Calculated properties

Formula, Space group, System, Functional, Remark, Result
Cu1 N2 Pd1, I-42d, -, PET-OMat-S (machine-learned potential), -, C11 149.3 GPa; C12 184.8 GPa; C13 151.1 GPa; C33 146.2 GPa; C44 15.99 GPa
CdMnSi, P4/nmm, on the lattice of MgMnSi, SevenNet-0 (machine-learned potential), doubtful: it relaxed to a cell whose proportions differ from the given one's by over 8%, C11 128.6 GPa; C12 80.74 GPa; C13 95.79 GPa; C33 155.5 GPa; C44 -20.65 GPa
Co2PtPd, P4/nmm, -, PBEsol, -, C11 432.8 GPa; C12 100.1 GPa; C13 182.2 GPa; C33 320.8 GPa; C44 138.3 GPa; polycrystalline Poisson's ratio ν (Hill average) 0.294
WIn8, I4/mmm, -, PBEsol, doubtful: the cell is unstable against strain in DFT, C11 52.90 GPa; C12 63.29 GPa; C13 53.18 GPa; C33 87.79 GPa; C44 -22.76 GPa